- Suzuki-type Na<sub>6</sub>MnCl<sub>8</sub>: r2SCAN+U (remark: the magnetic order is undecided) maximum magnetic moment on an individual atom 4.52 Bohr magnetons, J<sub>s</sub> 0.00 T, energy change from FM to the most stable non-FM ordering 0.0 meV per magnetic atom
- Cs<sub>2</sub>SrH<sub>4</sub> (I4/mmm): HSE06 calculated band-gap energy 3.9 eV